Simulation summary

crystal	space group	theory	remark	net spin moment [μB per atom]
MgNi6Si4	P-6m2, hexagonal	r²SCAN	-	0.00
Ca3Au4Ga7	Immm, orthorhombic	r²SCAN	-	0.00
Be2Si2As3P	C2, monoclinic	r²SCAN	-	0.00
Hf8Ti15TaO48	Cm	r²SCAN	the magnetic order is undecided	0.01